Simulation summary

[HSE06-D3(BJ)//r2SCAN+rVV10] (1̄11) surface of β-ZrF₄, reaction Zr(hfac)* + F* + Hhfac(g) → Zr(hfac)2* + HF(g) at a top Zr atom (originally bonded to 6 F), 1.80 nm² surface cell (remark: not checked against measurements): energy change on ligand uptake = 0.13 eV
[r2SCAN] Cl on O's site in amorphous InGaZnO4, charge +1, as a chloride ion, with Cl bonded to Zn at 2.36 Å, Ga at 2.50 Å, In at 2.65 Å, In at 2.79 Å (remark: a learned potential made the glass): maximum harmonic wavenumber ν̃_max of the defect atoms, host held fixed = 296 cm^-1, Bader charge q_Bader of that Cl = -0.68 e
[HSE06] Si-I, substitutional boron dopant adjacent to a substitutional nitrogen dopant, charge -1, spin 1/2, about C3v symmetry, nucleus: Si with 4 Si at 2.36 to 2.38 Å, 3.78 Å from the atom with the most spin, mean of 6 alike (remark: sensitive to the k-mesh): Voronoi spin population of the atom = 0.011 electrons, s contribution to the site's PAW-sphere spin magnetisation = 0.001 electrons, l = 1 component of the spin population in the atom's PAW sphere = 0.003 electrons
[r2SCAN] dhcp La (space group P6₃/mmc), crystal structure from r2SCAN (remark: the structure isn't fully relaxed; the lattice has imaginary phonons at 295 K in one or more functionals): G/A (ballistic) across (0001) = 0.628 ×10¹⁵ S/m², G/A (ballistic) across (101̄0) = 0.567 ×10¹⁵ S/m², G/A (ballistic) across (112̄0) = 0.569 ×10¹⁵ S/m², G/A (ballistic) across (101̄1) = 0.579 ×10¹⁵ S/m²
[optB88-vdW//rev-vdW-DF2] the reaction BH2F* → BH2* + F* on Mo(321) (remark: the same calculation in rev-vdW-DF2 missed its lab check): E_a from the adsorbed reactant = 0.24 eV, E_TS relative to the gas-phase reactant = -1.63 eV
[HSE06 on r2SCAN geometries] a-InGaZnO (In:Ga:Zn = 1:2:1), Zn atom (bonded to 4 O at 1.94 to 1.98 Å), quenched sample no. 4, free of defects (remark: such values missed their lab check; a learned potential made the glass): zinc-67 quadrupolar coupling C_Q = 10.8 MHz
[CCSD(T)//ωB97X-D3(BJ)] GeCl₃⁻ formation by electron attachment to gas-phase GeCl₄ with loss of a neutral chlorine atom (remark: not checked against measurements): thermochemical onset at 0 K = -0.01 eV
[r2SCAN ΔSCF on r2SCAN+rVV10 geometries] clean α-Al₂O₃(11̄02): vacuum-referenced O 1s XPS binding energy of the interior component at a depth of roughly 4 Å (calibrated to a single measured peak) = 536.02 eV
[DD-r2SCAN] monoclinic HfO2 (space group P21/c), Ni on Hf's site, net spin 1 μB at charge -1 and 2 μB at charge -2 (remark: the spin is unsure): double acceptor level (2-/-) above E_v = 1.63 eV, double acceptor level (2-/-) below E_c = 4.95 eV
[HSE06 on r2SCAN+rVV10 geometries] La-doped rocksalt Al₀.₆₇Sc₀.₃₃N with 16.7% of the cation sites substituted, stress-free, Al₂₄Sc₁₆La₈N₄₈ SQS supercell, one configuration (remark: this method missed its lab check): theoretical bandgap energy (counting any defect levels) = 2.22 eV
[RPBE//rev-vdW-DF2] elementary step CH₂CCH* → CH₂C* + CH* on the Ru/Si-terminated (110) surface of RuSi in the CsCl structure type (remark: not checked against measurements): ΔE of reaction with adsorbates at infinite separation = 0.13 eV
[rev-vdW-DF2] solid Zr2(C6H15NSi)2(NMe2)4 (C6H15NSi has SMILES CC(C)(C)[Si](C)(C)[N-2]), molecular crystal, sp. gr. P21/c, Z(primitive) = 2 (remark: this method missed its lab check on differences between like compounds; melting and decomposition are ignored; this method overstates metal-organics' vapor pressures, on average over tenfold; a very soft mode may overstate the entropy and pressure; this functional's sublimation energies depend on the pseudopotentials): common logarithm of the equilibrium vapor pressure in Pa at 25 °C = -6.2, common logarithm of the equilibrium vapor pressure in Pa at 100 °C = -0.9, common logarithm of the equilibrium vapor pressure in Pa at 150 °C = 1.6, common logarithm of the equilibrium vapor pressure in Pa at 200 °C = 3.5, sublimation point at 1 Torr = 436 K
[r2SCAN ΔSCF on r2SCAN+rVV10 geometries] pristine Ru(0001), C atom (bonded to 3 F, and to Ru of the surface) of intact adsorbed CF3, at a coverage of 0.99/nm² (remark: its lab check passed, but had no case like this): binding energy of the C 1s photoemission line (zero at the Fermi level, calibrated using one measured line) = 289.49 eV
[rev-vdW-DF2] single Co_ad on TiN(111) + 1 ML O (adlayer at the next N lattice positions) (remark: the same calculation in r2SCAN+rVV10 missed its lab check on barriers; an idealized termination): adatom migration barrier for hopping in the most favourable direction = 0.442 eV
[LAK on r2SCAN geometries] a-InGaZnO (In:Ga:Zn = 1:3:2), O atom (bonded to 1 In, 1 Ga and 2 Zn at 1.87 to 2.21 Å), quenched sample no. 4, free of defects (remark: such values missed their lab check; a learned potential made the glass): oxygen-17 quadrupolar coupling C_Q = 2.40 MHz
[PBEsol] 4-atom iridium cluster on the (111) surface of platinum, lowest total energy among the structures sampled, no cluster-surface reaction (remark: the same calculation in r2SCAN+rVV10 missed its lab check): energy released per atom when isolated adatoms aggregate into the cluster (positive if exothermic) = 1.07 eV, reaction energy for cluster(N) → cluster(N−1) + isolated adatom, all adsorbed = 1.56 eV, excess energy per atom relative to the bulk metal = 1.73 eV, binding energy per atom relative to free atoms (positive = bound) = 6.65 eV, ΔE of fission into supported clusters of size 2 and 2 = 1.85 eV
[r2SCAN+rVV10] 1T-HfS₂ monolayer, free-standing, with one top-side S point vacancy and one Mn atom, landing site for approach from below (remark: the spin state depends on the k-mesh): Hirshfeld magnetic moment of Mn = 3.15 μ_B, total spin moment of the cell = 1 μ_B
[ωB97X-V] MoOF₃I···AlFI₂ product complex formed by gas-phase ligand exchange between MoOF₄ and AlI₃, singlet state: Al–F distance (bond formed in the reaction) = 1.76 Å, Mayer bond order (MBO) of the Al–F bond created during the reaction = 0.71
[RPBE + Boltzmann transport] LuNi₄B (space group P6/mmm) (remark: the same calculation in r2SCAN missed its lab check): electrical resistivity due to phonon scattering at 295 K, current along a = 27.1 μΩ cm, ρ_ph along the c axis at 295 K = 10.4 μΩ cm, orientationally averaged phonon-limited resistivity at 295 K = 17.7 μΩ cm
[LDA] tetragonal (P42/nmc) ZrO2 with Y on 6.25% of the cation sites, Ti on 3.12% of the cation sites and compensating vacancies on 1.56% of the O sites, stress-free, one quasi-random Zr29Y2TiO63 cell (remark: not checked against measurements): theoretical bandgap energy (counting any defect levels) = 3.55 eV
[r2SCAN] SiC (space group F4̄3m), shear plane (111), shear direction [11̄0], remaining stresses zero: d(Si–C) of the most stretched bond at shear strain γ = 0% = 1.886 Å, d(Si–C) of the most stretched bond at shear strain γ = 1.4% = 1.886 Å, d(Si–C) of the most stretched bond at shear strain γ = 3.5% = 1.887 Å, d(Si–C) of the most stretched bond at shear strain γ = 7% = 1.890 Å, d(Si–C) of the most stretched bond at shear strain γ = 10.5% = 1.896 Å, d(Si–C) of the most stretched bond at shear strain γ = 14% = 1.903 Å
[ωB97M-V//r2SCAN+rVV10] alpha-AlF₃ (011̄2) slab with one surplus AlF₃ formula unit on the surface, ligand transfer F* + SiCl4 → Cl* + SiFCl3, which hands Cl to the added Al atom (originally bonded to 5 F; already with 2 Cl in place of as many F), 1.92 nm² surface cell (remark: not checked against measurements; other bonds change too; the product has a lower form): energy of the separated products relative to the separated reactants = 0.54 eV, E_des(product) = 1.31 eV
[r2SCAN] TiO₂ (space group P4₂/mnm), slip on (010) with slip vector [001], interlayer distance across the slip plane: 0.90 Å: length of the slip vector, b = 2.953 Å
[r2SCAN] rocksalt NbC (remark: not checked against measurements): ρ₀λ figure of merit in the constant-mean-free-path approximation = 7.17 ×10⁻¹⁶ Ω m²
[r2SCAN+rVV10] single Pd atom on unsupported pristine single-layer graphene at 2% equibiaxial tensile strain (remark: not checked against measurements): activation energy for penetration of the sheet from the site where it lands = 10.29 eV
[r2SCAN with HSE06 band edges] wurtzite GaN (space group P63mc), K on Ga's site: most positive stable charge state = 1 e, lowest stable charge state = -2 e
[rev-vdW-DF2] CH₂CHCHCH₂O(ads) → CH₂CHCHCH₂(ads) + O(ads) on the Rh(211) surface: C–O distance in the transition state, breaking bond = 1.94 Å, absolute value of the transition-state imaginary frequency, frozen slab = 434 cm^-1, Bader charge on the adsorbate in the transition state (net) = -0.62 e, ZPE(TS) − ZPE(reactant state) = -0.07 eV
[ωB97M-V//PBE0-D3(BJ)] gas-phase reaction Zr(NHtBu)(NMe2)3 → Zr(NH2)(NMe2)3 + Me2C=CH2 (remark: not checked against measurements): one-step activation enthalpy at 298 K = 280.2 kJ/mol, one-step free-energy barrier, ΔG‡, at T = 298 K and p = 1 bar = 282 kJ/mol, one-step free-energy barrier, ΔG‡, at T = 500 K and p = 1 bar = 283 kJ/mol, one-step free-energy barrier, ΔG‡, at T = 700 K and p = 1 bar = 284 kJ/mol
[r2SCAN-D4/SMD//B3LYP-D4] the aqueous cleavage of the Si-O bond of SiH3-OSiH3 (a cluster model of hydrogen silsesquioxane) by HF with H3O⁺, 3 further explicit waters, etchant at 1 mol/L, its parts already together, associative path (remark: this method missed its lab check): ΔG of the reactant complex vs. separated reactants (25 °C) = 38.1 kJ/mol, G_rel of the 1st intermediate (adduct, T = 25 °C, referenced to separated reactants) = 54.4 kJ/mol, second-intermediate free energy referenced to the free reactants (adduct, 25 °C) = 32.0 kJ/mol, relative Gibbs energy of the post-reaction complex (25 °C, separated reactants as zero) = 23.9 kJ/mol
[PBE0-D3(BJ)//ωB97X-D3(BJ)] gas-phase protolysis Rh(C2H4)2Cp + HI → Rh(C2H4)2I + CpH (remark: the same calculation in ωB97M-V missed its lab check on transition metals' reaction enthalpies): ΔH of reaction at 298 K = 61.6 kJ/mol
[CCSD(T)//ωB97X-D3(BJ)] gas-phase dissociative ionization e⁻ + AlMe(NH2) → Al(NH2)⁺ + CH3 + 2 e⁻ (remark: not checked against measurements): thermochemical onset at 0 K = 10.10 eV
[PBE0-D3(BJ)//ωB97X-D3(BJ)] gaseous WCp2, name: bis(cyclopentadienyl)tungsten (remark: not checked against measurements): vertical ionization potential = 5.82 eV, adiabatic ionisation potential (AIP) = 5.76 eV, EA_v = 0.24 eV, EA_ad = 0.32 eV, first VDE of the corresponding monoanion = 0.25 eV